Within r²SCAN, the Zr-Co-Rh compound Zr5Co2Rh (space group I4/mcm) is found to have an occupation n_4d per Zr atom of 3.1, a band center ε_4d − EF of occupied Zr states of -2.03 eV, an occupation n_3d per Co atom of 7.9, a band center ε_3d − EF of occupied Co states of -1.94 eV, an occupation n_4d per Rh atom of 8.3 and a band center ε_4d − EF of occupied Rh states of -3.11 eV.